Computed values

According to DFT-r2SCAN, Nb6PdHg (space group Pm-3) (wavelength: 633, thickness: 10) has a chroma C* of 1, a fraction of incident solar radiation absorbed by a flat surface of 31 %, a T_vis (daylight, 10 nm thick film) of 13 %, a spectral width of the hyperbolic region of 0.00 eV, a difference in %R between polarizations (λ = 633 nm) of 0 points and a spectrally averaged (400–700 nm) volume-normalised absorption of a small nanosphere in water of 10.1 μm² per μm³.
According to DFT-PBEsol, KRh2P2 (space group I4/mmm) (wavelength: 633, thickness: 10) has a chroma C* of 8, a fraction of incident solar radiation absorbed by a flat surface of 59 %, a visible light transmittance of a 10 nm thick film of 36 % and a spectral width of the hyperbolic region of 0.17 eV.
At the DFT-PBEsol level, CdAuNa₄ (space group I422) (wavelength: 633, thickness: 10) shows a chroma C* of 11, a fraction of incident solar radiation absorbed by a flat surface of 22 %, a T_vis (daylight, 10 nm thick film) of 64 %, a spectral width of the hyperbolic region of 0.00 eV and a difference in %R between polarizations (λ = 633 nm) of 20 points.
At the DFT-PBEsol level, RuNiLu₂ (space group Fm-3m) (wavelength: 633, thickness: 10) shows a chroma C* of 7, a fraction of incident solar radiation absorbed by a flat surface of 41 %, a T_vis (daylight, 10 nm thick film) of 35 %, a spectral width of the hyperbolic region of 0.00 eV, a difference in %R between polarizations (λ = 633 nm) of 0 points and a spectrally averaged (400–700 nm) volume-normalised absorption of a small nanosphere in water of 18.0 μm² per μm³.
According to DFT-PBEsol, Pt₃Sc₄ (space group P4/mmm) (wavelength: 633, thickness: 10) has a chroma C* of 31, a fraction of incident solar radiation absorbed by a flat surface of 40 %, a T_vis (daylight, 10 nm thick film) of 50 %, a spectral width of the hyperbolic region of 0.00 eV and a difference in %R between polarizations (λ = 633 nm) of 8 points.
At the DFT-r2SCAN level, Hf2HgB2Te (space group P3m1) (wavelength: 1064, thickness: 10) shows a chroma C* of 5, a fraction of incident solar radiation absorbed by a flat surface of 46 %, a T_vis (daylight, 10 nm thick film) of 26 %, a spectral width of the hyperbolic region of 0.00 eV and a difference in %R between polarizations (λ = 1064 nm) of 25 points.
According to DFT-PBE, PdIn2Sn2 (space group P4bm) (wavelength: 532, thickness: 10) has a chroma C* of 2, a fraction of incident solar radiation absorbed by a flat surface of 21 %, a T_vis (daylight, 10 nm thick film) of 18 %, a spectral width of the hyperbolic region of 0.00 eV and a difference in %R between polarizations (λ = 532 nm) of 7 points.
According to DFT-PBE, YBiTe (space group P4/nmm) (wavelength: 633, thickness: 10) has a chroma C* of 8, a fraction of incident solar radiation absorbed by a flat surface of 48 %, a T_vis (daylight, 10 nm thick film) of 34 %, a spectral width of the hyperbolic region of 1.18 eV and a difference in %R between polarizations (λ = 633 nm) of 8 points.
At the DFT-PBEsol level, MgBaK₃Si (space group P4/nmm) (wavelength: 633, thickness: 10) shows a chroma C* of 7, a fraction of incident solar radiation absorbed by a flat surface of 55 %, a T_vis (daylight, 10 nm thick film) of 58 %, a spectral width of the hyperbolic region of 0.00 eV, a difference in %R between polarizations (λ = 633 nm) of 9 points and a spectrally averaged (400–700 nm) volume-normalised absorption of a small nanosphere in water of 35.1 μm² per μm³.
At the DFT-r2SCAN level, Li2RhCu (space group P-6m2) (wavelength: 633, thickness: 10) shows a chroma C* of 3, a fraction of incident solar radiation absorbed by a flat surface of 31 %, a T_vis (daylight, 10 nm thick film) of 29 %, a spectral width of the hyperbolic region of 0.85 eV and a difference in %R between polarizations (λ = 633 nm) of 27 points.
According to DFT-PBEsol, PdTe (space group Fm-3m) (wavelength: 633, thickness: 10) has a chroma C* of 35, a fraction of incident solar radiation absorbed by a flat surface of 20 %, a T_vis (daylight, 10 nm thick film) of 58 %, a spectral width of the hyperbolic region of 0.00 eV and a difference in %R between polarizations (λ = 633 nm) of 0 points.
At the r2SCAN+D4 level, ZrI₃ (space group P6₃/mcm) shows a chroma C* of 11, a lightness in CIE L*a*b* colour space of 48, a colour coordinate a* of 1, a b* value of -11, a reflectance at 633 nm of 14 % and a fraction of incident solar radiation absorbed by a flat surface of 75 %.
At the DFT-PBEsol level, B2 AlRu (wavelength: 800, thickness: 10) shows a chroma C* of 20, a fraction of incident solar radiation absorbed by a flat surface of 32 %, a visible light transmittance of a 10 nm thick film of 58 % and a spectral width of the hyperbolic region of 0.00 eV.
According to r2SCAN+rVV10, CrB-type AlHf (wavelength: 633, thickness: 10) has a chroma C* of 2, a fraction of incident solar radiation absorbed by a flat surface of 46 %, a T_vis (daylight, 10 nm thick film) of 27 %, a spectral width of the hyperbolic region of 0.00 eV and a difference in %R between polarizations (λ = 633 nm) of 6 points.
According to r2SCAN+rVV10, Al₅Cu₈Re₂ (space group I4/mmm) (wavelength: 633, thickness: 10) has a chroma C* of 8, a fraction of incident solar radiation absorbed by a flat surface of 38 %, a T_vis (daylight, 10 nm thick film) of 32 %, a spectral width of the hyperbolic region of 0.00 eV and a difference in %R between polarizations (λ = 633 nm) of 27 points.
At the DFT-r2SCAN level, In4NbMoS4 (space group Pm) (wavelength: 633, thickness: 10) shows a chroma C* of 6, a fraction of incident solar radiation absorbed by a flat surface of 37 %, a T_vis (daylight, 10 nm thick film) of 38 %, a spectral width of the hyperbolic region of 0.73 eV and a difference in %R between polarizations (λ = 633 nm) of 7 points.